Computed values

Within HSE06, Li₂TiSe₃ in C2/m is found to have a calculated electronic band gap of 1.1 eV.

Nb₂NS₂ in P3̄m1 was studied in r2SCAN, where its net transport spin polarization along the majority-spin direction equals 0.0 %, its lowest intraband plasma frequency over all polarization directions equals 0.91 eV, its intraband plasma frequency maximised over crystal directions equals 4.75 eV, its ρλ equals 18.0 10⁻¹⁶ Ω m², its best-axis ρλ product equals 12.3 10⁻¹⁶ Ω m² and its highest ρλ among the transport axes equals 228.8 10⁻¹⁶ Ω m².

Lu₂NbRuOs₂ in P4/mmm was studied in r2SCAN, where its calculated electronic band gap equals 0.0 eV.

LiMoO₃ in Pnma (wavelength: 633, thickness: 10) was studied in PBEsol, for the best-conducting or the mean polarisation, where its energy ħω_pl of the lowest plasma resonance (highest-conductivity or mean polarisation) equals 1.96 eV.

Within r2SCAN, ScRh₃Ir₂ in P3̄m1 is found to have an integrated solar absorptance A_sol of an optically flat surface of 26 %, a −ε′/ε″ (633 nm) of 0.70, a 633 nm reflectivity of 74 %, a light transmittance τv of a layer of thickness 10 nm under daylight illumination of 14 %, a reflectance contrast between polarisations at 633 nm of 5 points and an imaginary part of the interband dielectric function averaged over 800–2500 nm of 83.1.

Within r2SCAN, LiCoP in P4/nmm is found to have a D_calc of 4.10 g cm⁻³, a ΔE vs. competing phases of 19 meV/atom, a cohesive energy (E_coh) of 3.88 eV atom⁻¹ and a density of states at the Fermi level of 0.39 per eV per atom.

Within r2SCAN, MgCuGe in P4/nmm is found to have a D_calc of 5.45 g cm⁻³, a ΔE vs. competing phases of 7 meV/atom, a cohesive energy (E_coh) of 3.35 eV atom⁻¹ and a density of states at the Fermi level of 0.28 per eV per atom.

Within HSE06, ZnAlSbSe in Pmn2₁ is found to have a calculated electronic band gap of 1.6 eV.

ZnSi₂O₅ in Cmme was studied in r2SCAN, where its total magnetic moment per atom equals 0.0 μB/atom.

P4O7 in P1 was studied in HSE06, where its calculated lowest direct bandgap equals 5.87 eV, its D_calc equals 2.13 g cm⁻³ and its ΔE vs. competing phases equals 79 meV/atom.

Within r²SCAN, for the best-conducting or the mean polarisation, PdInSb in I4/mmm is found to have an energy ħω_pl of the lowest plasma resonance (highest-conductivity or mean polarisation) of 12.65 eV.

wolframite-type FeVO4 in P2/c was studied in r²SCAN+U, where its electron effective mass for density of states calculations equals 4.42 m_e, its minimum CB to CB+1 separation ΔE_min around the CBM equals 0.04 eV, its electron effective mass in the lightest direction equals 2.00 m_e, its largest principal value of the conduction-band effective mass tensor equals 12.18 m_e, its interband spacing to the next-higher band at the electron band edge equals 0.32 eV and its hole DOS mass equals 2.96 m_e.